Calculated properties

[vdW-DF2] Cu2ZnGeTe4 in I-42m: energy of formation = -0.22 eV/atom
[hybrid DFT (HSE06)] Ta3Ru in Immm: lowest optical phonon at the zone centre (negative if imaginary) = 130.2 cm⁻¹
[DFT-PBEsol] Rb5Na3S4 in Pm (remark: without LO-TO splitting): top optical phonon = 221 cm-1
[vdW-DF2] InAlO2 in P63/mmc, hexagonal: lowest optical phonon at the zone centre (negative if imaginary) = 38.68 cm⁻¹